Computed values

- In<sub>2</sub>O<sub>3</sub> (space group #12), +1.5% [100] uniaxial strain: hybrid DFT (HSE06) lowest q = 0 optical phonon frequency ν<sub>opt</sub> (minus sign if imaginary) 61.73 cm^-1